First-principles data

## rhombohedral Al2PAs (R3m, No. 160), (11-20) slab, 6.0 Å slab
GGA-PBE results
IP: 5.44 eV